{"compound": "CuO", "space_group": "P4₂/mmc", "system": "lead at the copper position, 5% Pb", "method": "DFT (r2SCAN)", "c-axis lattice parameter [angstrom]": 5.145, "average nearest-neighbor distance at the 4-coordinate dopant site [angstrom]": 2.442, "relative variation of the volume per atom [%]": 3.242}
{"compound": "MgHg₂Zn₂Te₅(100) slab", "space_group": "I4̄m2", "system": "8.9 Å film", "method": "hybrid DFT (HSE06)", "average nearest-neighbor distance [angstrom]": 2.686, "z_max − z_min of the slab's atomic positions [angstrom]": 7.391, "closest atom–atom distance [angstrom]": 2.609}
{"compound": "InGaAlP3", "space_group": "Pm", "system": "Si substituting for Ga (site 1 of 2), 1 in 4", "method": "DFT (r2SCAN)", "remark": "doubtful", "substitution energy E_sub [eV]": 1.65}
{"compound": "AuCu₃Al₂(001) slab", "space_group": "I4₁/amd", "system": "5.7 Å film", "method": "DFT (r2SCAN)", "surface energy per unit area [J m⁻²]": 1.73}
{"compound": "TaMn", "space_group": "Pm-3m", "system": "(110) surface, 8.6 Å film", "method": "optB88-vdW", "net magnetic moment μ [μB per atom]": 0.33}
{"compound": "Zr3IrRh2Zn3", "space_group": "P31m", "system": "neutral N interstitial, 27-atom cell, from the pure elements", "method": "BLYP", "remark": "doubtful: it includes the strain energy of another functional's geometry", "formation energy E_f [eV]": -0.91}
{"compound": "Ca₂MgRh₃(101̄0) slab", "space_group": "P6₃/mmc", "system": "14.2 Å film", "method": "r²SCAN+rVV10", "surface energy per unit area [J m⁻²]": 1.47}
{"compound": "LaInZnTe2Se", "space_group": "Pm", "method": "DFT (r2SCAN)", "m_e* [m_0]": 0.28}
{"compound": "FrNbF₆(112̄0) slab", "space_group": "R3̄", "system": "4.1 Å film", "method": "HSEsol", "electron affinity χ [eV]": 3.33}
{"compound": "Ca₃Sc₂HfAs₆", "space_group": "C2/m", "method": "DFT (PBEsol)", "N(E) within ~0.4 eV of E_F [states/eV per atom]": 0.409}
{"compound": "CsCaN₃O₆", "space_group": "R3", "method": "hybrid DFT (HSE06)", "calculated widest DOS gap near the Fermi level E_F [eV]": 4.780, "calculated gap between the highest occupied and lowest unoccupied levels [eV]": 4.780}
{"compound": "Pd₄Ag", "space_group": "R3̄m", "system": "neutral palladium vacancy (next to 3 Ag and 9 Pd), 35-atom cell, Pd-rich", "method": "PET-MAD-S 1.6 (machine-learned potential)", "formation energy E_f [eV]": 1.50}
{"compound": "NaMg₇C₁₂", "space_group": "P1̄", "system": "far pair", "method": "DFT (r2SCAN)", "energy of the pair relative to the two isolated defects [eV]": -0.198}
{"compound": "Ga4BAs4Sb", "space_group": "R3m", "system": "(11-20) surface, 7.9 Å film", "method": "rev-vdW-DF2", "IP [eV]": 4.93}
{"compound": "Fr₂RbLuF₆(110) slab", "space_group": "Fm3̄m", "system": "10.2 Å film", "method": "hybrid DFT (HSE06)", "IP [eV]": 8.45}
{"compound": "FrVTe₂(001) slab", "space_group": "C2/c", "system": "8.5 Å film", "method": "DFT (PBEsol)", "calculated energy gap [eV]": 0.00}